otherwise clean Si0.75Ge0.25(001)-2×1, band of the Si-H stretch of SiH bonded to three Si (one mode per cell) at the reacting site before the step H* + H* → H2(g) (at the two atoms of one dimer (Si-H and Si-H)), 2.4 nm² cell
functional: rev-vdW-DF2
harmonic frequency: 2091 cm-1

α-cristobalite SiO2(101) with a single-silanol density of 4.9 nm⁻², gain peak (mostly the umbrella of CH3 bonded to C) in the infrared difference spectrum (after less before, reacting groups only, field normal to the surface, 20 cm-1 line width) of the step O-MoCl4* + AlEt3 → O-MoEtCl3* + AlEt2Cl (earlier: MoCl5 binds at O-H and loses Cl as HCl), A_cell = 1.6 nm²
functional: r²SCAN+rVV10
remark: such values missed their lab check in r2SCAN+rVV10; the product may have lower forms
harmonic frequency: 1383 cm-1

polar orthorhombic hafnium oxide (Pca21), substitutional Ti impurity at the Hf site paired with interstitial O, charge 0, at a 3-fold site of O, C1 symmetry, local vibrational mode: the only one, mainly a stretch of O-O
functional: RPBE at r²SCAN's lattice
remark: its lab check passed, but had no case like this; the structure may be metastable in r2SCAN
harmonic vibrational frequency: 914 cm-1

p(2×2) buckled-dimer reconstruction of clean Ge(100), band of the rock of CH3 bonded to N (mixed with the rock of CH3 bonded to C; the lower in wavenumber of 2 such; 4 modes per cell) at the reacting site after the step Hf(NEtMe)4 → Hf(NEtMe)3* + NEtMe*, A_cell = 1.3 nm²
functional: GGA-PBEsol
remark: another conformer than in r2SCAN+rVV10; the product may have lower forms
intensity-weighted centroid of the harmonic frequencies: 1076 cm-1

Si(100)-(2×1) with the dangling bond of each dimer atom saturated by H, gain peak (mostly the Si-H stretch of SiH bonded to three Si; the higher in wavenumber of 2 such) in the infrared difference spectrum (after less before, reacting groups only, field normal to the surface, 20 cm-1 line width) of the step Si-H* + Mo(NtBu)2(NMe2)2 → Si-Mo(NtBu)2(NMe2)* + HNMe2, A_cell = 1.2 nm²
functional: r²SCAN+rVV10
remark: the product may have lower forms
harmonic frequency: 2188 cm-1

bare (110) facet of InP, band of the rock of CH3 bonded to Si (mixed with the antisymmetric Si-C stretch of CH3 bonded to Si; the 3rd highest in wavenumber of 4 such; 2 modes per cell) at the reacting site after the step SiMe3(NMe2) → SiMe3* + NMe2*, A_cell = 1.5 nm²
functional: GGA-PBEsol
remark: the product may have lower forms
intensity-weighted centroid of the harmonic frequencies: 732 cm-1

amorphous InGaZnO4 surface carrying 6.9 × 10¹⁴ OH/cm², band of the bend of OH bonded to Ga (the lower in wavenumber of 2 such; one mode per cell) at the reacting site before the step O-HfCl3* + H2O → O-HfCl2(OH)* + HCl (earlier: HfCl4 binds at O-H and loses Cl as HCl), A_cell = 1.2 nm²
functional: GGA-PBEsol
remark: such values missed their lab check in r2SCAN+rVV10; one small patch, and a learned potential made the glass; other bonds also changed, which the equation doesn't show
harmonic frequency: 836 cm-1

AlN(10-10), with one OH on each top Al and one H on each top N, band of the C-H stretch of CH3 bonded to N (mixed with the antisymmetric C-H stretch of CH3 bonded to N; the 2nd highest in wavenumber of 3 such; one mode per cell) at the reacting site after the step O-H* + Hf(NMe2)4 → O-Hf(NMe2)3* + HNMe2, 0.9 nm² cell
functional: GGA-PBEsol
remark: the product may have lower forms
harmonic frequency: 2875 cm-1

β-Si3N4(0001) with surface densities of 6.0 nm⁻² for NH2 and 6.0 nm⁻² for NH, band of the rock of CH2 bonded to C and N (mixed with the rock of CH3 bonded to C; rock of CH3 bonded to N; the higher in wavenumber of 2 such; one mode per cell) at the reacting site after the step N-Hf(NH2)(NEtMe)2* + NH3 → N-Hf(NH2)2(NEtMe)* + HNEtMe (earlier: Hf(NEtMe)4 binds at N-H and loses NEtMe as HNEtMe, then NH3 replaces the grafted group's NEtMe with NH2, releasing HNEtMe), A_cell = 1.5 nm²
functional: rev-vdW-DF2
remark: such values missed their lab check in r2SCAN+rVV10; the product may have lower forms
harmonic frequency: 1133 cm-1

hydroxylated α-Al2O3(0001), with 15.3 bridging OH per nm², band of the antisymmetric Al-O stretch of O bonded to three Al (one mode per cell) at the reacting site after the step O-SiMe3* + AlMe3 → O-AlMe2* + SiMe4 (earlier: SiMe3(NMe2) binds at O-H and loses NMe2 as HNMe2), 1.4 nm² cell
functional: GGA-PBEsol
remark: such values missed their lab check in r2SCAN+rVV10; the product may have lower forms
harmonic frequency: 761 cm-1

C (Fd-3m), Sn on C's site next to interstitial C, charge -2, Cs symmetry, local vibrational mode: the 2nd highest of 6 found about its light atoms
functional: PBEsol at r²SCAN's lattice
remark: the defect has a further local mode, which wasn't calculated
harmonic vibrational frequency: 1636 cm-1

pristine Ir(111), band of the C-C stretch of CH bonded to two C and Ru (the lower in wavenumber of 2 such; one mode per cell) at the reacting site after the step RuCp2 → Ru(C5H5)* + C5H5*, A_cell = 1.0 nm²
functional: rev-vdW-DF2
remark: such values missed their lab check in r2SCAN+rVV10; the product may have lower forms
harmonic frequency: 1105 cm-1

pristine Ru(0001), band of the C-H stretch of CH3 bonded to Si (the lower in wavenumber of 2 such; one mode per cell) at the reacting site after the step SiMe3* → SiMe2* + Me* (earlier: SiMe3(NMe2) dissociates at its bond to NMe2), A_cell = 1.0 nm²
functional: GGA-PBEsol
remark: such values missed their lab check in r2SCAN+rVV10; the product may have lower forms
harmonic frequency: 2533 cm-1

pristine Rh(111), band of the C-H stretch of CH3 bonded to C (mixed with the C-H stretch of CH2 bonded to C and two Rh; the higher in wavenumber of 2 such; one mode per cell) at the reacting site before the step Et* + H* → C2H6 (earlier: C2H6 dissociates at a bond to H), A_cell = 1.0 nm²
functional: GGA-PBEsol
remark: such values missed their lab check in r2SCAN+rVV10
harmonic frequency: 2933 cm-1

4H-silicon carbide (P63mc), substitutional Mg impurity at the Si site paired with interstitial C, 4H polytype, charge -1, Cs symmetry, local vibrational mode: the only one, mainly a stretch of C-C
functional: HSE06 at r²SCAN's lattice
harmonic vibrational frequency: 1876 cm-1

H-terminated In0.5Ga0.5P(001)-(2×2), band of the antisymmetric C-H stretch of CH3 bonded to Zn (2 modes per cell) at the reacting site after the step Zn(CH3)2(g) + H* → ZnCH3* + CH4(g) (at a surface P atom; with one H on each dimer), A_cell = 1.3 nm²
functional: GGA-PBEsol
remark: the product may have lower forms
intensity-weighted centroid of the harmonic frequencies: 3056 cm-1

hexagonal lanthanum oxide, substitutional Ge impurity at the La site paired with H in an interstitial position, charge +2, C1 symmetry, local vibrational mode: the 2nd highest of 3 found about its light atoms, a bend or wag of H across its bond to O
functional: RPBE at r²SCAN's lattice
harmonic vibrational frequency: 872 cm-1

CaF2 (Fm-3m), O on F's site next to interstitial F, charge -1, C3v symmetry, local vibrational mode: the 3rd highest of 3, mostly of atoms other than the defect's O and F
functional: r²SCAN
remark: may lie within the host's longitudinal optical band
harmonic vibrational frequency: 447 cm-1

pristine Mo(110), band of the symmetric stretch of H bonded to B and Mo (mixed with the antisymmetric Mo-B stretch of B bonded to four Mo; antisymmetric stretch of H bonded to B and Mo; the 3rd highest in wavenumber of 3 such; one mode per cell) at the reacting site after the step BH3 → BH2* + H*, A_cell = 1.1 nm²
functional: GGA-PBEsol
remark: such values missed their lab check in r2SCAN+rVV10; the product may have lower forms
harmonic frequency: 708 cm-1

hydroxylated wurtzite ZnO(0001), with 5.6 bridging OH per nm², band of the Zn-O stretch of OH bonded to Zn (one mode per cell) at the reacting site after the step O-H* + HfCl4 → O-HfCl3* + HCl, 1.1 nm² cell
functional: r²SCAN+rVV10
remark: such values missed their lab check in r2SCAN+rVV10; the slab has an unscreened polarization field; the product may have lower forms
harmonic frequency: 482 cm-1
harmonic frequency of the deuterated isotopologue (D replacing H): 463 cm-1

cubic indium oxide, interstitial O, charge -2, C3 symmetry, local vibrational mode: the highest of 3, 2-fold degenerate
functional: RPBE at r²SCAN's lattice
remark: its lab check passed, but had no case like this
ω_harm (80-site cell, 1 k-point): 697 cm-1

bare (10-10) facet of GaN, band of the rock of CH3 bonded to N (the 3rd highest in wavenumber of 3 such; one mode per cell) at the reacting site after the step Hf(NMe2)4 → Hf(NMe2)3* + NMe2*, A_cell = 1.0 nm²
functional: rev-vdW-DF2
remark: the product may have lower forms
harmonic frequency: 1042 cm-1

CuAu-I ordered InGaAs2, H in an interstitial position paired with H in an interstitial position, In and Ga in alternate (001) planes (the real alloy is mostly random), charge 0, Cs symmetry, local vibrational mode: the highest of 4, mainly a stretch of H-H
functional: RPBE at r²SCAN's lattice
ω_harm (64-site cell, 1 k-point): 4045 cm-1

pristine Cu(110), band of the rock of CH3 bonded to N (the highest in wavenumber of 4 such; one mode per cell) at the reacting site after the step SiMe3(NMe2) → SiMe3* + NMe2*, A_cell = 1.1 nm²
functional: r²SCAN+rVV10
remark: such values missed their lab check in r2SCAN+rVV10; the product may have lower forms
harmonic frequency: 1224 cm-1